{"compound": "BiSe", "space_group": "P6_3/mmc", "method": "GFN1-xTB (tight binding)", "energy per atom referenced to the P-3m1 structure [meV/atom]": 143.0}
{"compound": "AlCuTi", "space_group": "I4mm", "method": "r2SCAN meta-GGA", "remark": "doubtful: it includes the strain energy of another functional's geometry", "formation enthalpy [eV per atom]": -0.31}